First-principles data

formula & space group & case & theory & remark & result \\
\hline
In$_{3}$AsSb$_{2}$ & I-4m2, no. 119 & -0.75% equibiaxial strain in (100) & MACE-MPA-0 (machine-learned potential) & - & volume 33.6 Å³ per atom \\
barium scandium tantalum oxide (Ba$_{2}$ScTaO$_{6}$) & P4/mmm, no. 123 & - & PBEsol & doubtful & electron effective mass 0.43 electron masses \\